Simulation summary

## triclinic Co1 F6 Fr3 in No. 2
r²SCAN+U results
mean atomic volume: 22 A^3/atom

## rhombohedral La2 O6 Zn1 Zr1 in No. 148
r²SCAN results
mean atomic volume: 13 A^3/atom